Formula & Case & Functional & Remark & Result \\
\hline
Si–Si bond scission in Si(GeH3)2(OH)-SiH3 (SiGe cluster model) by aqueous F⁻ & associative attack at 1 molar etchant, with 3 more water molecules included explicitly & ωB97M-V/C-PCM//B3LYP-D4 & this method missed its lab check & reactant-complex free energy at 25 °C, referenced to the free reactants 20.4 kJ/mol; Gibbs energy of activation Δ‡G for TS1 measured from the isolated reactants (formation of the Si-F bond, 25 °C) 29.1 kJ/mol; relative Gibbs energy of intermediate 1 (adduct, 25 °C, separated reactants = 0) 18.6 kJ/mol; free energy of the second transition state (Si–Si bond breaking) with respect to the isolated reactants at 25 °C 61.3 kJ/mol; Gibbs energy of the 2nd intermediate with respect to the infinitely separated reactants at 25 °C (bond ruptured, new group attached to the centre) 51.4 kJ/mol; free energy of the product complex with respect to the isolated reactants at 25 °C -61.4 kJ/mol \\
aqueous cleavage of the Si-O bond of SiF2-O in the ring SiF2O(SiH2O)4 (a cluster model of SiO2) by OH⁻ & associative attack at 1 molar etchant, with 3 more water molecules included explicitly & PBE0-D3(BJ)/SMD//B3LYP-D4 & this method missed its lab check & reactant-complex free energy at 25 °C, referenced to the free reactants 41.4 kJ/mol; free energy ΔG of the reaction intermediate referenced to infinitely separated reactants (adduct, 25 °C) -52.0 kJ/mol; ΔG_TS2 relative to the free reactants (Si-O breaking, T = 25 °C) 4.1 kJ/mol; free energy of the product complex with respect to the isolated reactants at 25 °C -41.5 kJ/mol \\
aqueous cleavage of the Si-O bond of SiH2(OSiH3)-OSiH3 (a cluster model of hydrogen silsesquioxane) by acid hydrolysis with H3O⁺ & associative attack at 1 molar etchant, with 3 more water molecules included explicitly & ωB97M-V/SMD//B3LYP-D4 & this method missed its lab check; probably too high, as the hydronium must stay beside the bond & reactant-complex free energy at 25 °C, referenced to the free reactants 42.2 kJ/mol; Gibbs free energy of the first transition state (Si-O bond formation and H transfer) relative to the separated reactants at 25 °C 80.2 kJ/mol; free energy ΔG of the reaction intermediate referenced to infinitely separated reactants (adduct, 25 °C) 68.7 kJ/mol; ΔG(TS2, Si–O cleavage + H transfer) vs. separated reactants at 25 °C 81.5 kJ/mol; free energy of the product complex with respect to the isolated reactants at 25 °C 53.3 kJ/mol \\
the aqueous cleavage of the Si-N bond of Si(OH)3-NHSiH3 (a cluster model of silicon nitride) by H2O2 (keeping its O-O bond) & 3 further explicit waters, etchant at 1 mol/L, associative path & ωB97M-V/C-PCM//B3LYP-D4 & this method missed its lab check & reactant-complex free energy at 25 °C, referenced to the free reactants 16.7 kJ/mol; relative Gibbs energy of intermediate 1 (adduct, 25 °C, separated reactants = 0) 94.4 kJ/mol; second-intermediate free energy referenced to the free reactants (adduct, 25 °C) 20.6 kJ/mol; G(TS3, Si-N breaking) − ΣG(isolated reactants) at 25 °C 33.2 kJ/mol; free energy of the product complex with respect to the isolated reactants at 25 °C -3.2 kJ/mol \\
cleavage of the Si–Si bond in the Si cluster model Si(OH)3-SiH3 by HF in water & associative attack at 1 molar etchant, with 6 more water molecules included explicitly & PBE0-D3(BJ)/SMD//B3LYP-D4 & this method missed its lab check & reactant-complex free energy at 25 °C, referenced to the free reactants 12.7 kJ/mol; Gibbs energy of activation Δ‡G for TS1 measured from the isolated reactants (formation of the Si-F bond, 25 °C) 58.7 kJ/mol; free energy ΔG of the reaction intermediate referenced to infinitely separated reactants (adduct, 25 °C) 49.9 kJ/mol; free energy of the second transition state (Si–Si bond breaking with hydrogen transfer) with respect to the isolated reactants at 25 °C 74.5 kJ/mol; free energy of the product complex with respect to the isolated reactants at 25 °C -94.5 kJ/mol \\
Al(OH)F(H2O)–OAl(OH)2(H2O) + H2O (aqueous Al–O cleavage, Al2O3 cluster model) & hydrolyzed in pure water, 3 more waters included explicitly & ωB97M-V/SMD//B3LYP-D4 & this method missed its lab check; includes the metal's uptake of water; the metal may hold too few waters; forms with a further bridge, which can be much lower, were left out & reactant-complex free energy at 25 °C, referenced to the free reactants -17.2 kJ/mol; Gibbs energy of the transition state relative to the separated reactants (Al-O breaks and H transfer, 25 °C) 21.1 kJ/mol; free energy of the product complex with respect to the isolated reactants at 25 °C 4.7 kJ/mol \\
Si–Si bond cleavage in SiH2(OH)-Si(GeH3)3 (SiGe cluster model) by H2O in aqueous solution & 3 additional explicit water molecules, pure water, direct pathway without an adduct & r²SCAN-D4/SMD//B3LYP-D4 & this method missed its lab check & reactant-complex free energy at 25 °C, referenced to the free reactants 14.0 kJ/mol; Gibbs energy of the first transition state relative to the separated reactants (Si-O forms, Si-Si breaks and 2 H transfers, 25 °C) 78.8 kJ/mol; Gibbs free energy change from the separated reactants to the bond-cleaved intermediate bearing a new group on the central atom at 25 °C 53.5 kJ/mol; free energy of the product complex with respect to the isolated reactants at 25 °C -66.1 kJ/mol \\
Ga–P bond scission in Ga(OH)2(H2O)-PH2, a molecular model of GaP, via acidic hydrolysis with H3O⁺ in water & 1 further explicit water, etchant at 1 mol/L, hydrolysis & LC-ωPBE-D3(BJ)/SMD//B3LYP-D4 & this method missed its lab check; includes the metal's uptake of water; the metal may hold too few waters; with so few waters the separated reactants lie too high, so the etchant seems too reactive & reactant-complex free energy at 25 °C, referenced to the free reactants -18.9 kJ/mol; free energy of activation for step 1 (hydrogen transfer) relative to the separate reactants at 25 °C 30.1 kJ/mol; Gibbs free energy of the intermediate (bond intact, no new ligand other than water on the metal) relative to the separated reactants at 25 °C -19.2 kJ/mol; free energy of the product complex with respect to the isolated reactants at 25 °C -9.5 kJ/mol \\